ruthenium diselenide (RuSe2) [Pnnm], -0.8% [010] uniaxial strain
functional: TASK
theoretical band-gap energy: 0.85 eV
measured: unstrained RuSe2 (Pa-3): optical gap 1.0 eV (298 K)

ordered In0.5Ga0.25Al0.25P [R3m]
functional: PBEsol
theoretical band-gap energy: 0.81 eV
measured: In0.5Ga0.25Al0.25P (alloy, F-43m): band gap 2.25 eV (disordered alloy, at direct-indirect crossover composition)

titania (TiO2) [P4_2/nmc], at 8 gigapascals
functional: HSE06
theoretical band-gap energy: 3.95 eV
measured: TiO2 (phase not stated) at ambient pressure: band gap 3.2 eV (bulk)

BiRu2AsO6 [R3], at 12 GPa
functional: PBEsol0
theoretical band-gap energy: 0.00 eV